First-principles data

Compound & Case & Method & Remark & Change in adsorption energy from the clean surface (positive if weaker) [eV] \\
\hline
HCOO adsorbate on Rh(111) with a preadsorbed Me-amd density of 2.5 nm⁻² & 1.57 nm² cell, Me-amd: N,N'-dimethylacetamidinate & rev-vdW-DF2 & this method missed its lab check on clean surfaces; the clean surface's cell may differ in width & -0.11 \\
Si2Cl6 adsorbed on a Ni/Si-terminated NiSi(111) slab already carrying 1.3 iPr-amd per nm² & 1.54 nm² cell, iPr-amd: N,N'-diisopropylacetamidinate & RPBE//rev-vdW-DF2 & the same calculation in rev-vdW-DF2 missed its lab check on clean surfaces; the clean surface's cell may differ in width & -0.11 \\
atomic I on Me-amd/Ir(111) (2.5 Me-amd per nm²) & 1.61 nm² cell, Me-amd: N,N'-dimethylacetamidinate & rev-vdW-DF2 & this method missed its lab check on clean surfaces; the clean surface's cell may differ in width & 0.15 \\
MoBr4* on Si-terminated tetragonal MoSi2(112) with Cl* preadsorbed at 8.1 nm⁻² & in-plane cell area 1.24 nm² & optB88-vdW//rev-vdW-DF2 & the same calculation in rev-vdW-DF2 missed its lab check on clean surfaces; the surface itself rearranges; it may split as it lands; the layer has a lower arrangement that the search missed; may include a further rebuilding of the surface; it binds differently on the clean surface & 2.33 \\
Mo(PhEt)2 adsorbed on Mo(110) precovered with 9.1 CO per nm² & 1.75 nm² cell, PhEt: ethylbenzene & optB88-vdW//rev-vdW-DF2 & the same calculation in rev-vdW-DF2 missed its lab check on clean surfaces; includes a transfer of charge that depends on the cell, and is probably overstated; it binds differently on the clean surface & -0.25 \\
N2 on acac-precovered Ru(0001) (2.5 acac/nm²) & 1.59 nm² cell, acac: acetylacetonate & r2SCAN+rVV10//rev-vdW-DF2 & the same calculation in rev-vdW-DF2 missed its lab check on clean surfaces; the clean surface's cell may differ in width & 0.04 \\
SiHCl2* on Si-terminated tetragonal WSi2(112) with F* preadsorbed at 14.5 nm⁻² & in-plane cell area 1.24 nm² & r2SCAN+rVV10//rev-vdW-DF2 & the same calculation in rev-vdW-DF2 missed its lab check on clean surfaces; the surface itself rearranges; the layer rearranges into a higher form than its reference, and a lower one may exist; an adsorbed state may be short-lived; the layer has a lower arrangement that the search missed; may include a further rebuilding of the surface & 0.72 \\
Sc(Me-amd)Cp2 adsorbed on Al/Sc-terminated Al3Sc(111) precovered with 2.0 Me-amd per nm² & 2.03 nm² cell, Me-amd: N,N'-dimethylacetamidinate & optB88-vdW//rev-vdW-DF2 & the same calculation in rev-vdW-DF2 missed its lab check on clean surfaces; it binds differently on the clean surface & 0.21 \\
acac adsorbed on Al-terminated RuAl(100) precovered with 7.4 Al per nm² & 1.61 nm² cell, acac: acetylacetonate & rev-vdW-DF2 & this method missed its lab check on clean surfaces; the clean surface's cell may differ in width & -0.39 \\
adsorbed MoO2Br2 on Si-terminated Mo3Si(110) carrying 14.8 pre-adsorbed H per nm² & in-plane cell area 1.35 nm² & RPBE//rev-vdW-DF2 & the same calculation in rev-vdW-DF2 missed its lab check on clean surfaces; the layer rearranges into a higher form than its reference, and a lower one may exist; it may split as it lands & 0.36 \\
SiHI2 adsorbed on Si-terminated CoSi2(111) precovered with 3.4 (EtCp) per nm² & 1.49 nm² cell & r2SCAN+rVV10//rev-vdW-DF2 & the same calculation in rev-vdW-DF2 missed its lab check on clean surfaces; an adsorbed state may be short-lived; the layer has a lower arrangement that the search missed; the clean surface's cell may differ in width & 1.09 \\
SiH2I adsorbed on Si-terminated NbSi2(10-12) precovered with 7.8 CH3O per nm² & 1.53 nm² cell & rev-vdW-DF2 & this method missed its lab check on clean surfaces; the surface itself rearranges; the layer rearranges into a higher form than its reference, and a lower one may exist; an adsorbed state may be short-lived; a bond is so stretched that an adsorbate may be little more than its pieces; the clean surface was searched harder than the layer & 1.77 \\